Computed values

Q: What does DFT (r2SCAN) give for cubic CrCoNiGa intermetallic in #216?
A: The minimum cobalt–gallium bond distance d_min is 2.48 Å, the minimum chromium–cobalt bond distance d_min is 2.48 Å and the minimum chromium–nickel bond distance d_min is 2.48 Å.

Q: What does DFT (r2SCAN) give for alpha-Li3Sc2(PO4)3?
A: The minimum phosphorus–oxygen bond distance d_min is 1.51 Å, the minimum lithium–oxygen bond distance d_min is 1.91 Å and the minimum scandium–oxygen bond distance d_min is 1.98 Å.

Q: What does r²SCAN+rVV10 give for monoclinic rubidium rhenium bromide RbRe3Br10 in #12?
A: The nearest-neighbour spacing d(Re–Re) is 2.42 Å, the minimum rhenium–bromine bond distance d_min is 2.43 Å and the minimum rubidium–bromine bond distance d_min is 3.32 Å.

Q: What does DFT (r2SCAN) give for hexagonal scandium nickel phosphide Sc2NiP2 in #194?
A: The minimum nickel–phosphorus bond distance d_min is 2.19 Å and the minimum scandium–phosphorus bond distance d_min is 2.65 Å.